{"formula": "tetragonal MgHfZn(100) surface", "sg": "P4/nmm", "case": "9.6 Å thick film", "xc": "optB88-vdW", "density of states within about 0.2 eV of the Fermi level [states/eV per atom]": 0.654}
{"formula": "Ba5Ga", "sg": "P4/mmm", "case": "(110) surface, 5.8 Å film", "xc": "hybrid DFT (HSE06)", "density of states within about 0.2 eV of the Fermi level [states/eV per atom]": 1.245}
{"formula": "Ta4VMo", "case": "(110) slab, about 9 Å thick, with titanium in place of the outermost vanadium", "xc": "DFT (r2SCAN)", "density of states within about 0.2 eV of the Fermi level [states/eV per atom]": 1.113}
{"formula": "orthorhombic Sc2ZrNiAu2Al3(010) surface", "sg": "Amm2", "case": "18.7 Å thick film", "xc": "optB86b-vdW", "density of states within about 0.2 eV of the Fermi level [states/eV per atom]": 0.660}